F6 I1 Na1 in R3̄, #148; PBEsol; formation enthalpy: -1.90 eV/atom
Nb2 Te6 Zr1 in P3̄1m, #162; r²SCAN+rVV10; volume: 28.1 Å³/atom